DFT results

MgLa4Ni (space group F-43m) | PBE | a-axis lattice constant 14.29 Å
Ti<sub>2</sub>NbAl<sub>5</sub> (space group Pmm2, #25), -3% equibiaxial strain in (100), other strain components zero | WC | density of states within about 0.2 eV of the Fermi energy 0.462 states/eV per atom
ordered CdSe<sub>0.5</sub>Te<sub>0.5</sub> (space group P3m1, #156), (0001)-plane biaxial strain: +1.5% | bond-order (force field) | strain energy 3.680 meV/atom | avg. in-plane stress (+ = tension) 1.235 GPa
Ag<sub>2</sub>PdP<sub>2</sub>O<sub>7</sub> (space group C2/c, #15), (010)-plane biaxial strain: +1% | HSE06@PBE | calculated E<sub>gap</sub> 3.0 eV
RuCo (space group R-3m, #166) | PBEsol (remark: not the ground state) | density of states within about 0.2 eV of the Fermi energy 1.340 states/eV per atom | average electron speed at the Fermi level 4.151 10⁵ m/s | spin polarisation of the electronic states near the Fermi level -9.92 % | largest on-site spin moment 1.008 μB | energy per atom referenced to the Pm structure 20.30 meV/atom
ordered CdS<sub>0.5</sub>Se<sub>0.5</sub> (space group P3m1, #156), uniaxial strain ε = +0.5% along [0001] | HSE06 | calculated E<sub>gap</sub> 1.8 eV
ordered RuBr<sub>1.5</sub>I<sub>1.5</sub> (space group Amm2, #38), (100)-plane biaxial strain: +0.8% | PBE+D3(BJ) | density of states within about 0.2 eV of the Fermi energy 0.768 states/eV per atom | strain energy 0.180 meV/atom | avg. in-plane stress (+ = tension) 0.263 GPa
Re<sub>6</sub>CdGeC<sub>2</sub> (space group P4/mmm, #123) | PBE | cell volume per atom 14 Å³/atom